DFT results

| formula | symmetry | case | theory | remark | result |
|---|---|---|---|---|---|
| ZrPtSi2 | Pmn21 | (010) biaxial strain, ε = +1.2% | PET-OMat-S (machine-learned potential) | - | energy relative to the unstrained cell 3.504 meV/atom; mean in-plane stress, positive in tension 2.857 GPa |
| HfSnS4 | - | atomically thin sheet, uniaxial strain of +4.5% parallel to the shortest primitive vector | DFT-LDA | - | energy relative to the unstrained cell 16.46 meV/atom; uniaxial stress, positive in tension 3.043 N/m |
| SnSb7 | R3m | +0.5% uniaxial strain along [11-20] | SevenNet-0 (machine-learned potential) | - | energy relative to the unstrained cell 0.097 meV/atom; uniaxial stress, positive in tension 0.195 GPa |
| Nb2AsP | Cm | -2% uniaxial strain along [100] | DFT (PBE) | - | energy relative to the unstrained cell 3.586 meV/atom; uniaxial stress, positive in tension -3.460 GPa |
| Co2Pt3PdSi3 | Amm2 | +2.25% uniaxial strain along [100] | DFT (PBEsol) | doubtful | energy relative to the unstrained cell 1.557 meV/atom; uniaxial stress, positive in tension 1.755 GPa |
| In3Ga3N4Sb2 | Cm | +3% biaxial strain parallel to (100), zero out-of-plane strain | DFT (PBEsol) | doubtful | energy relative to the unstrained cell 16.42 meV/atom |
| CrVO4-type PVO4 | Cmcm | (001) biaxial strain, ε = -0.75% | PET-OMat-S (machine-learned potential) | - | energy relative to the unstrained cell 0.957 meV/atom; mean in-plane stress, positive in tension -1.800 GPa |
| LaRh3Ga2 | P6/mmm | (0001) biaxial strain, ε = +1% | MACE-MPA-0 (machine-learned potential) | - | energy relative to the unstrained cell 2.400 meV/atom; mean in-plane stress, positive in tension 2.110 GPa |
| Co2NiCu | Imm2 | +2.4% shear strain between [100] and [010] | EAM (force field) | - | energy relative to the unstrained cell 1.133 meV/atom; shear stress 1.336 GPa |
| Pb2OFCl | Cmme | +2.4% biaxial strain in the (001) plane, other dimensions held | DFT (PBE) | - | energy relative to the unstrained cell 4.993 meV/atom; mean in-plane stress, positive in tension 1.548 GPa |
| TaNb4N5 | P-6m2 | +1% [11-20] uniaxial strain | PET-OMat-S (machine-learned potential) | - | energy relative to the unstrained cell 1.723 meV/atom; uniaxial stress, positive in tension 4.973 GPa |
| SnSiO4 | P21 | +3.6% [100] uniaxial strain | rigid-ion Morse (force field) | doubtful: it relaxed to a cell whose proportions differ from the given one's by over 8% | energy relative to the unstrained cell 2.012 meV/atom; uniaxial stress, positive in tension 1.067 GPa |
| cubic perovskite potassium trifluoronickelate | - | +1.2% [110] uniaxial strain | PET-OMat-S (machine-learned potential) | - | energy relative to the unstrained cell 0.563 meV/atom; uniaxial stress, positive in tension 1.124 GPa |
| SnSiGe2 | P3m1 | +2% biaxial strain parallel to (0001), zero out-of-plane strain | GFN1-xTB (tight binding) | - | energy relative to the unstrained cell 8.804 meV/atom; mean in-plane stress, positive in tension 2.620 GPa |
| BaSrAl8 | Cmmm | +1.6% uniaxial strain along [100] | SevenNet-0 (machine-learned potential) | - | energy relative to the unstrained cell 0.480 meV/atom; uniaxial stress, positive in tension 0.409 GPa |
| SiO2 (silicon(IV) oxide) | Pccn | (100) biaxial strain, ε = +1% | optB88-vdW | - | energy relative to the unstrained cell 1.564 meV/atom; mean in-plane stress, positive in tension 1.801 GPa |
| In5N2Sb3 | I-4m2 | (001) biaxial strain, ε = +0.8% | PET-OMat-S (machine-learned potential) | - | energy relative to the unstrained cell 0.708 meV/atom; mean in-plane stress, positive in tension 0.520 GPa |
| ScGaAl6N8 | C2/m | +1.5% biaxial strain in the (100) plane, other dimensions held | PET-OMat-S (machine-learned potential) | - | energy relative to the unstrained cell 6.357 meV/atom; mean in-plane stress, positive in tension 7.144 GPa |
| HfTi3O8 | C222 | +3% biaxial strain parallel to (100), zero out-of-plane strain | DFT (PBEsol) | - | energy relative to the unstrained cell 24.66 meV/atom; mean in-plane stress, positive in tension 10.86 GPa |
| GaP (gallium monophosphide) | R-3m | (11-20) biaxial strain, ε = +1% | MACE-MPA-0+D3(BJ) (machine-learned potential) | - | energy relative to the unstrained cell 2.243 meV/atom; mean in-plane stress, positive in tension 1.789 GPa |
| Cd4S3Te | P3m1 | (0001) biaxial strain, ε = -1.2% | DFT (PBEsol) | - | energy relative to the unstrained cell 2.459 meV/atom; mean in-plane stress, positive in tension -1.082 GPa |
| HfNbIr2O8 | C2/m | +2% [001] uniaxial strain | SevenNet-0 (machine-learned potential) | - | energy relative to the unstrained cell 1.015 meV/atom; uniaxial stress, positive in tension 1.400 GPa |
| delafossite PdCoO2 | R-3m | -1% uniaxial strain along [11-20] | PET-OMat-S (machine-learned potential) | - | energy relative to the unstrained cell 0.816 meV/atom; uniaxial stress, positive in tension -2.396 GPa |
| InAl2P3 | Pmm2 | +1% [010] uniaxial strain | r2SCAN meta-GGA | - | energy relative to the unstrained cell 0.842 meV/atom; uniaxial stress, positive in tension 1.215 GPa |